Computed values

With PBEsol on r²SCAN geometries, we obtain for dissolved La in CoSi2 (Fm-3m) (rich limits set by the pure elements or spontaneous vacancies, ignoring other compounds) (remark: the same calculation in r2SCAN missed its lab check; this route is in doubt) an equilibrium activation energy for diffusion by the Si vacancy mechanism, relative to its most stable site (Co-rich limit) of 1.32 eV and a Q (V_Si mechanism, equilibrium, Si-rich, from the most stable site) of 2.19 eV.

Calculations on Zn in solid solution in orthorhombic ZrSi2 (Cmcm) (chemical potentials bounded by the elemental phases or spontaneous vacancy formation, competing compounds not considered) with PBEsol on r²SCAN geometries (remark: the same calculation in r2SCAN missed its lab check) yield an equilibrium activation energy for diffusion by the Si vacancy mechanism, relative to its most stable site (Zr-rich limit) of 1.48 eV and a Q (V_Si mechanism, equilibrium, Si-rich, from the most stable site) of 2.62 eV.

Calculations on dissolved Hf in RuSi (Pm-3m) (rich limits set by the pure elements or spontaneous vacancies, ignoring other compounds) with PBEsol on r²SCAN geometries (remark: the same calculation in r2SCAN missed its lab check) yield an equilibrium activation energy for diffusion by the Si vacancy mechanism, relative to its most stable site (Ru-rich limit) of 3.70 eV and a Q (V_Si mechanism, equilibrium, Si-rich, from the most stable site) of 4.62 eV.

With optB86b-vdW on r²SCAN geometries, we obtain for K in solid solution in cubic NiSi2 (Fm-3m) (chemical potentials bounded by the elemental phases or spontaneous vacancy formation, competing compounds not considered) (remark: the same calculation in r2SCAN missed its lab check) an equilibrium activation energy for diffusion by the Si vacancy mechanism, relative to its most stable site (Ni-rich limit) of 0.44 eV and a Q (V_Si mechanism, equilibrium, Si-rich, from the most stable site) of 0.93 eV.

With RPBE on r²SCAN geometries, we obtain for dissolved In in TiSi2 (Cmcm) (rich limits set by the pure elements or spontaneous vacancies, ignoring other compounds) (remark: the same calculation in r2SCAN missed its lab check) an equilibrium activation energy for diffusion by the Si vacancy mechanism, relative to its most stable site (Ti-rich limit) of 0.57 eV and a Q (V_Si mechanism, equilibrium, Si-rich, from the most stable site) of 1.26 eV.

With optB86b-vdW on r²SCAN geometries, we obtain for Sb in solid solution in orthorhombic IrSi (Pnma) (chemical potentials bounded by the elemental phases or spontaneous vacancy formation, competing compounds not considered) (remark: the same calculation in r2SCAN missed its lab check; this route is in doubt) an equilibrium activation energy for diffusion by the Si vacancy mechanism, relative to its most stable site (Ir-rich limit) of 3.20 eV and a Q (V_Si mechanism, equilibrium, Si-rich, from the most stable site) of 4.50 eV.

With optB86b-vdW on r²SCAN geometries, we obtain for Mg in solid solution in orthorhombic TiSi (Pnma) (chemical potentials bounded by the elemental phases or spontaneous vacancy formation, competing compounds not considered) (remark: the same calculation in r2SCAN missed its lab check; this route is in doubt) an equilibrium activation energy for diffusion by the Si vacancy mechanism, relative to its most stable site (Ti-rich limit) of 3.99 eV and a Q (V_Si mechanism, equilibrium, Si-rich, from the most stable site) of 7.38 eV.

Calculations on Ca in solid solution in hexagonal TaSi2 (P6222) (chemical potentials bounded by the elemental phases or spontaneous vacancy formation, competing compounds not considered) with PBEsol on r²SCAN geometries (remark: the same calculation in r2SCAN missed its lab check) yield an equilibrium activation energy for diffusion by the Si vacancy mechanism, relative to its most stable site (Ta-rich limit) of 2.16 eV and a Q (V_Si mechanism, equilibrium, Si-rich, from the most stable site) of 5.65 eV.